Simulation summary

r²SCAN predicts that an In atom (bonded to 5 O; 3.87 Å from the defect) at interstitial H (charge +1; as a hydroxyl; nearest metals Zn at 2.3 Å, In at 2.7 Å, In at 2.7 Å, In at 2.8 Å and Zn at 3.0 Å) in amorphous phase of InGaZnO$_4$ (3 K/ps quench) (remark: not checked against measurements; a learned potential made the glass; without the cell's charged background, about 0.2 eV higher per unit of positive charge; with the core hole its sign may differ) has an initial-state chemical shift of the In 1s binding energy from its mean in the defect-free film of 0.27 eV and an initial-state In 1s core-level shift (CLS) from the same atom's binding energy in the pristine structure of -0.01 eV.